DFT results

Calculations on a Ga atom (bonded to 4 O; to 5 O without the defect; 2.69 Å from the defect) at an O vacancy (charge +2; the missing O was bonded to 3 Ga; nearest metals Ga at 2.5 Å, Ga at 2.7 Å, Ga at 3.3 Å, Zn at 3.3 Å and Zn at 3.4 Å) in amorphous multicomponent oxide with In, Ga and Zn cations in a mole ratio of 1:2:1 with LAK on r2SCAN geometries (remark: such values missed their lab check; a learned potential made the glass; includes a lasting rearrangement of the glass) yield a quadrupole coupling C_Q of ⁷¹Ga of -13.5 MHz.
Calculations on a Ga atom (bonded to 5 O; 1.60 Å from the defect) at an O vacancy holding one H (charge +1; as H on metal; the missing O was bonded to 3 Ga; nearest metals Ga at 1.6 Å, Ga at 2.1 Å, Ga at 2.7 Å, Ga at 2.8 Å and In at 3.3 Å) in InGaZnO4 (amorphous, quench rate = 3 K/ps) with HSE06 on r2SCAN geometries (remark: such values missed their lab check; a learned potential made the glass; includes a lasting rearrangement of the glass) yield a quadrupole coupling C_Q of ⁷¹Ga of -9.2 MHz.